Relaxed structures from a DFT study of the etch step (*O)SiF3 + CF3(g) → *OCF3 + SiF3(g) (CF3• breaking the last Si-O back bond, from the O side; once the site has reacted with 1 HF) on amorphous SiO2 with 4.1 F per nm²

They can include metastable forms and reference structures, such as a clean host or a free molecule. Learned potentials proposed many of the starting structures, and made any amorphous part.

A slab (CF10H7O54Si29, net moment 1 μB), relaxed in r2SCAN+rVV10 with the first 34 atoms held:
101
Lattice="12.0481 0 0 -0.1842 12.0409 0 0 0 25" pbc="T T F"
H 6.495 8.504 6
H 1.397 2.37 6.221
H 5.891 4.253 6.189
H 11.44 11.547 6.235
O 0.269 11.591 6.618
O 0.771 2.226 6.933
O 8.161 3.645 7.092
H 10.633 4.226 7.212
Si 6.606 3.958 7.436
Si 6.571 8.685 7.449
Si 0.771 0.764 7.654
O 7.192 10.182 7.744
H 2.94 4.14 7.884
Si 9.444 3.98 8.027
O 5.941 2.668 8.148
O 7.549 7.546 8.092
O 5.076 8.57 8.086
O 2.237 0.405 8.21
O 6.488 5.182 8.481
O 9.145 0.083 8.704
O 11.695 0.874 8.784
O 9.067 5.368 8.81
O 3.884 10.753 8.875
O 9.703 2.679 8.951
Si 7.654 6.183 8.968
Si 7.948 10.878 9.001
Si 3.326 0.06 9.347
Si 10.2 1.178 9.301
Si 4.285 9.267 9.312
O 8.806 9.659 9.647
O 2.968 8.441 9.835
O 6.863 11.426 10.101
O 5.329 9.28 10.562
O 2.308 11.819 10.685
Si 3.016 4.298 9.329
O 3.006 5.892 9.472
O 4.469 1.166 9.661
Si 5.36 2.517 9.661
O 4.386 3.751 9.987
O 1.813 3.584 10.15
O 7.288 6.487 10.498
Si 2.835 7.026 10.577
O 6.534 2.625 10.787
O 10.354 1.092 10.902
Si 9.161 9.454 11.231
O 1.38 6.794 11.269
O 11.733 3.286 11.532
O 10.65 9.97 11.531
O 4.105 7.045 11.598
O 9.058 3.192 11.726
Si 1.299 3.313 11.663
Si 7.106 11.51 11.708
O 8.969 7.946 11.765
Si 10.46 2.373 11.897
Si 4.965 8.401 11.923
Si 7.627 2.465 11.969
Si 7.628 7.045 11.969
Si 1.986 0.279 12.132
O 7.964 0.885 12.056
O 8.137 10.352 12.099
O 1.93 1.912 12.216
O 0.313 11.769 12.346
O 6.386 7.948 12.536
O 1.688 4.582 12.631
Si 1.159 6.125 12.735
O 5.849 11.397 12.733
Si 11.392 10.584 12.826
O 4.007 9.283 12.877
O 7.9 5.802 12.951
O 2.732 11.62 13.262
O 10.713 1.858 13.4
O 11.697 6.125 13.373
O 0.181 9.339 13.435
O 7.15 2.845 13.474
O 1.935 7.192 13.697
H 7.505 5.819 13.825
O 10.341 11.275 13.865
Si 3.362 10.296 13.962
Si 1.159 8.463 14.388
Si 5.892 11.43 14.373
Si 10.274 0.727 14.457
Si 7.398 1.953 14.812
O 6.197 0.887 14.94
O 8.757 1.083 14.874
Si 11.374 6.434 14.944
O 2.293 9.492 14.885
F 7.111 10.565 14.864
O 4.539 10.791 14.941
O 9.807 6.712 15.182
F 7.394 7.514 15.391
O 0.178 7.726 15.463
F 11.176 0.867 15.734
F 11.776 5.167 15.78
F 9.293 9.169 15.875
F 7.349 2.953 16.019
Si 8.832 7.684 15.997
F 10.003 3.118 17.291
F 8.771 7.296 17.509
C 9.549 4.267 17.757
F 10.49 4.925 18.408
F 8.483 4.092 18.512

A slab (CF10H7O54Si29, net moment 1 μB), relaxed in r2SCAN+rVV10 with the first 34 atoms held:
101
Lattice="12.0481 0 0 -0.1842 12.0409 0 0 0 25" pbc="T T F"
H 6.495 8.504 6
H 1.397 2.37 6.221
H 5.891 4.253 6.189
H 11.44 11.547 6.235
O 0.269 11.591 6.618
O 0.771 2.226 6.933
O 8.161 3.645 7.092
H 10.633 4.226 7.212
Si 6.606 3.958 7.436
Si 6.571 8.685 7.449
Si 0.771 0.764 7.654
O 7.192 10.182 7.744
H 2.94 4.14 7.884
Si 9.444 3.98 8.027
O 5.941 2.668 8.148
O 7.549 7.546 8.092
O 5.076 8.57 8.086
O 2.237 0.405 8.21
O 6.488 5.182 8.481
O 9.145 0.083 8.704
O 11.695 0.874 8.784
O 9.067 5.368 8.81
O 3.884 10.753 8.875
O 9.703 2.679 8.951
Si 7.654 6.183 8.968
Si 7.948 10.878 9.001
Si 3.326 0.06 9.347
Si 10.2 1.178 9.301
Si 4.285 9.267 9.312
O 8.806 9.659 9.647
O 2.968 8.441 9.835
O 6.863 11.426 10.101
O 5.329 9.28 10.562
O 2.308 11.819 10.685
Si 3.018 4.297 9.329
O 3.002 5.89 9.475
O 4.468 1.167 9.661
Si 5.359 2.516 9.658
O 4.391 3.754 9.988
O 1.82 3.569 10.143
O 7.276 6.461 10.505
Si 2.834 7.026 10.579
O 6.541 2.62 10.776
O 10.357 1.093 10.903
Si 9.171 9.46 11.227
O 1.379 6.792 11.272
O 11.747 3.287 11.532
O 10.648 9.995 11.542
O 4.107 7.042 11.595
O 9.064 3.191 11.71
Si 1.314 3.308 11.661
O 8.999 7.934 11.694
Si 7.105 11.5 11.71
Si 10.47 2.378 11.892
Si 4.978 8.392 11.922
Si 7.636 2.457 11.951
Si 7.667 7.051 11.957
Si 1.99 0.273 12.135
O 7.96 0.879 12.066
O 8.132 10.339 12.098
O 1.942 1.907 12.219
O 0.314 11.776 12.364
O 6.401 7.921 12.523
O 1.72 4.578 12.618
Si 1.17 6.114 12.739
O 5.849 11.39 12.735
Si 11.386 10.595 12.846
O 4.033 9.269 12.894
O 8.078 5.913 13.02
O 2.74 11.604 13.253
O 10.711 1.874 13.399
O 7.159 2.889 13.448
O 11.722 6.077 13.405
H 7.402 5.428 13.501
O 0.17 9.348 13.453
O 1.935 7.196 13.695
O 10.34 11.297 13.888
Si 3.369 10.286 13.966
Si 1.15 8.46 14.393
Si 5.883 11.455 14.375
Si 10.261 0.752 14.462
F 8.875 8.554 14.501
Si 7.383 1.987 14.792
O 6.172 0.931 14.898
O 8.74 1.116 14.862
O 2.294 9.486 14.884
F 7.111 10.625 14.9
O 4.537 10.806 14.946
Si 11.491 6.326 15.009
O 9.934 6.371 15.401
O 0.171 7.716 15.465
F 7.376 6.807 15.627
Si 8.792 7.471 15.632
F 11.141 0.916 15.752
F 0.088 5.114 15.771
F 7.33 2.988 15.995
F 8.987 8.187 17.007
C 9.578 4.223 17.668
F 8.509 4.997 17.765
F 9.354 3.03 18.179
F 10.625 4.797 18.228

A slab (CF10H7O54Si29, net moment 1 μB), relaxed in r2SCAN+rVV10 with the first 34 atoms held:
101
Lattice="12.0481 0 0 -0.1842 12.0409 0 0 0 25" pbc="T T F"
H 6.495 8.504 6
H 1.397 2.37 6.221
H 5.891 4.253 6.189
H 11.44 11.547 6.236
O 0.269 11.591 6.618
O 0.771 2.226 6.933
O 8.161 3.645 7.092
H 10.633 4.226 7.212
Si 6.606 3.958 7.436
Si 6.571 8.685 7.449
Si 0.771 0.764 7.654
O 7.192 10.182 7.744
H 2.94 4.14 7.884
Si 9.444 3.98 8.027
O 5.941 2.668 8.148
O 7.549 7.546 8.092
O 5.076 8.57 8.086
O 2.237 0.405 8.21
O 6.488 5.182 8.481
O 9.145 0.083 8.704
O 11.695 0.874 8.784
O 9.067 5.368 8.81
O 3.884 10.753 8.875
O 9.703 2.679 8.951
Si 7.654 6.183 8.968
Si 7.948 10.878 9.001
Si 3.326 0.06 9.347
Si 10.2 1.178 9.301
Si 4.285 9.267 9.312
O 8.806 9.659 9.647
O 2.968 8.441 9.835
O 6.863 11.426 10.101
O 5.329 9.28 10.562
O 2.308 11.819 10.685
Si 3.019 4.296 9.328
O 3.004 5.89 9.472
O 4.468 1.166 9.661
Si 5.359 2.516 9.658
O 4.391 3.754 9.989
O 1.82 3.57 10.141
O 7.28 6.464 10.506
Si 2.835 7.026 10.577
O 6.542 2.62 10.775
O 10.356 1.094 10.903
Si 9.17 9.462 11.228
O 1.38 6.79 11.269
O 11.751 3.285 11.536
O 10.647 10.001 11.536
O 4.107 7.041 11.595
O 9.066 3.191 11.705
Si 1.318 3.308 11.661
O 9 7.939 11.708
Si 7.102 11.501 11.71
Si 10.472 2.378 11.893
Si 7.638 2.458 11.949
Si 4.978 8.39 11.922
Si 7.669 7.05 11.961
Si 1.99 0.275 12.135
O 7.957 0.88 12.071
O 8.13 10.34 12.098
O 1.949 1.909 12.218
O 0.31 11.787 12.362
O 6.4 7.917 12.522
O 1.728 4.579 12.615
Si 1.174 6.113 12.735
O 5.843 11.39 12.728
Si 11.382 10.605 12.839
O 4.033 9.267 12.895
O 8.085 5.91 13.019
O 2.737 11.603 13.252
O 10.706 1.875 13.401
O 7.166 2.905 13.444
H 7.428 5.33 13.415
O 11.727 6.068 13.4
O 0.17 9.359 13.445
O 1.929 7.201 13.693
O 10.327 11.299 13.878
Si 3.369 10.285 13.965
Si 1.143 8.467 14.387
Si 5.879 11.465 14.368
Si 10.251 0.753 14.462
F 8.663 8.412 14.568
Si 7.376 2 14.792
O 6.162 0.945 14.879
O 8.733 1.127 14.866
O 2.291 9.487 14.883
F 7.113 10.648 14.895
O 4.537 10.809 14.943
Si 11.501 6.321 15.003
O 9.947 6.314 15.394
O 0.154 7.727 15.452
F 11.138 0.896 15.749
F 7.368 6.504 15.693
Si 8.715 7.298 15.67
F 0.142 5.135 15.774
F 7.301 2.994 15.997
F 10.029 3.391 16.928
F 8.884 8.004 17.055
C 10.008 4.358 17.826
F 8.823 4.947 17.866
F 10.358 3.914 19.015

A slab (CF7H7O54Si28), relaxed in r2SCAN+rVV10 with the first 34 atoms held:
97
Lattice="12.0481 0 0 -0.1842 12.0409 0 0 0 25" pbc="T T F"
H 6.495 8.504 6
H 1.397 2.37 6.221
H 5.891 4.253 6.189
H 11.44 11.547 6.235
O 0.269 11.591 6.618
O 0.771 2.226 6.933
O 8.161 3.645 7.092
H 10.633 4.226 7.212
Si 6.606 3.958 7.436
Si 6.571 8.685 7.449
Si 0.771 0.764 7.654
O 7.192 10.182 7.744
H 2.94 4.14 7.884
Si 9.444 3.98 8.027
O 5.941 2.668 8.148
O 7.549 7.546 8.092
O 5.076 8.57 8.086
O 2.237 0.405 8.21
O 6.488 5.182 8.481
O 9.145 0.083 8.704
O 11.695 0.874 8.784
O 9.067 5.368 8.81
O 3.884 10.753 8.875
O 9.703 2.679 8.951
Si 7.654 6.183 8.968
Si 7.948 10.878 9.001
Si 3.326 0.06 9.347
Si 10.2 1.178 9.301
Si 4.285 9.267 9.312
O 8.806 9.659 9.647
O 2.968 8.441 9.835
O 6.863 11.426 10.101
O 5.329 9.28 10.562
O 2.308 11.819 10.685
Si 3.012 4.294 9.329
O 2.987 5.888 9.475
O 4.468 1.167 9.662
Si 5.36 2.518 9.662
O 4.386 3.754 9.987
O 1.812 3.568 10.143
O 7.28 6.498 10.495
Si 2.832 7.026 10.578
O 6.532 2.626 10.794
O 10.349 1.093 10.903
Si 9.172 9.459 11.226
O 1.381 6.8 11.284
O 11.74 3.28 11.543
O 10.655 9.991 11.521
O 4.11 7.036 11.589
O 9.054 3.183 11.735
Si 1.307 3.305 11.662
O 8.99 7.947 11.742
Si 7.104 11.497 11.708
Si 10.461 2.37 11.903
Si 4.97 8.392 11.919
Si 7.621 2.458 11.979
Si 7.651 7.054 11.964
Si 1.994 0.277 12.136
O 7.944 0.877 12.074
O 8.146 10.35 12.097
O 1.947 1.91 12.22
O 0.316 11.784 12.355
O 6.39 7.93 12.536
O 1.716 4.577 12.618
Si 1.173 6.112 12.743
O 5.845 11.353 12.724
Si 11.395 10.594 12.822
O 3.999 9.261 12.875
O 8.011 5.855 12.967
O 2.741 11.609 13.259
O 10.714 1.848 13.401
O 11.724 6.074 13.414
O 0.192 9.344 13.408
O 7.145 2.855 13.486
H 7.372 5.55 13.614
O 1.93 7.186 13.717
O 10.347 11.27 13.878
Si 3.363 10.28 13.96
Si 1.146 8.47 14.38
Si 5.898 11.395 14.364
Si 10.267 0.725 14.462
Si 7.381 1.938 14.817
O 6.188 0.86 14.902
O 8.749 1.08 14.873
O 2.284 9.492 14.885
F 7.125 10.546 14.859
O 4.547 10.757 14.938
F 9.425 4.275 15.004
Si 11.517 6.344 15.013
O 9.937 6.397 15.424
O 0.138 7.756 15.448
F 11.158 0.875 15.746
F 0.136 5.16 15.802
C 9.207 5.341 15.81
F 7.91 5.649 15.756
F 7.279 2.882 16.061
F 9.487 4.963 17.056
